Calculated properties

Formula, Symmetry, Functional, Calculated DD-RSH-CAM minimum direct gap minus fundamental gap [eV]
AgTe2Y, P-421m, DD-RSH-CAM with spin-orbit coupling, 0.03